Computed values

monoclinic CN5NbW5 (space group Pm, #6); HSE; electronic density of states near the Fermi level (within about 0.4 eV) 0.344 states/eV per atom
monoclinic FeIr2 (space group C2/m, #12), (100) slab, 9.3 Å thick; GGA-PBEsol (remark: not the ground state); surface energy 3.22 J m⁻²
tetragonal CMgRuSc2 (space group P4/mmm, #123), V_Mg^{0} center, 30-atom host supercell, chemical potentials taken from the elemental phases; GAM (remark: doubtful: it includes the strain energy of another functional's geometry); E_f 2.13 eV
orthorhombic PdTa2 (space group Fmmm, #69), (110) slab, 13.8 Å thick; MS0; electronic density of states near the Fermi level (within about 0.2 eV) 0.810 states/eV per atom
trigonal S8Se2Sn3Ti2 (space group P3m1, #156), Sn_Ti^{0} center (site 2 of 2), simulation box of 45 atoms; r2SCAN0; total magnetic moment per cell 0.000 μ_B; max. atomic spin moment m_s 0.000 μ_B
tetragonal AsMnOZn (space group P4mm, #99), V_O^{0} center, simulation box of 32 atoms; r2SCAN+rVV10 (remark: doubtful); electronic density of states near the Fermi level (within about 0.4 eV) 0.291 states/eV per atom
tetragonal AlCa2Ni4Si3 (space group P-4m2, #115); LDA; electronic density of states near the Fermi level (within about 0.4 eV) 0.632 states/eV per atom
monoclinic FeNbSe2 (space group P21/c, #14), Ru_Fe center, 1 in every 8 substituted; rVV10; lattice parameter a 7.647 angstrom; unit-cell edge length b 6.160 angstrom; c lattice constant 7.929 angstrom; doped-site bond distance d_avg, averaged over the 9 nearest neighbours 2.647 angstrom; change in average atomic volume 0.865 %
tetragonal BMg3N3 (space group P4/mmm, #123); OFR2; calculated widest band gap in the vicinity of the Fermi level 0.343 eV; calculated highest occupied to lowest unoccupied eigenvalue gap 0.343 eV
hexagonal BCNa (space group P-6m2, #187), Ge_B center, 1 in every 12 substituted; LDA (remark: doubtful: it includes the strain energy of another functional's geometry); substitution energy E_sub 2.56 eV
GaAl4N2P3 (space group I-4m2), (100) surface, 3.6 Å film; GGA-PBEsol; calculated direct band gap 1.202 eV
rhombohedral Li6O6U (space group R-3m, #166), (10-11) slab, 5.2 Å thick; GGA-PBEsol; calculated direct band gap 2.211 eV